{"formula": "N₃NbTaV", "sg": "P6̄, No. 174", "xc": "PBE", "remark": "doubtful", "D(E) averaged from about 0.2 eV below to about 0.2 eV above EF [states/eV per atom]": 0.185}
{"formula": "ordered GaSe₀.₆₂₅S₀.₃₇₅", "sg": "P3m1, No. 156", "case": "+1% biaxial strain in (0001), no Poisson relaxation", "xc": "r2SCAN+D3(BJ)", "average nearest-neighbor distance ⟨dNN⟩ [Å]": 2.414, "minimum first-shell distance around Se [Å]": 2.447, "d_max from Se to its first coordination shell [Å]": 2.449}
{"formula": "InGa2Al3N6", "sg": "Cm", "xc": "r2SCAN", "E_form [eV per atom]": -1.00}
{"formula": "Al₃GaMg₂O₈", "sg": "Cm, No. 8", "xc": "MACE-MPA-0 (machine-learned potential)", "lowest zone-center optical phonon frequency (negative if imaginary) [1/cm]": 133.6}
{"formula": "Al₃CuNi₂", "sg": "P4mm, No. 99", "case": "+2.4% uniaxial strain parallel to [001]", "xc": "PW91", "average volume per atom [Å³/atom]": 12.9}
{"formula": "ordered MoSi₀.₅Ge₁.₅", "sg": "Amm2, No. 38", "xc": "RPBE", "D(E) averaged from about 0.2 eV below to about 0.2 eV above EF [states/eV per atom]": 0.209}
{"formula": "KNCO", "sg": "R3m", "xc": "PBEsol", "average volume per atom [Å³/atom]": 19.7}
{"formula": "ordered GaAs₀.₇₅Sb₀.₂₅", "sg": "Amm2, No. 38", "xc": "SevenNet-l3i5 (machine-learned potential)", "remark": "without LO-TO splitting", "highest Γ-point phonon frequency [1/cm]": 215}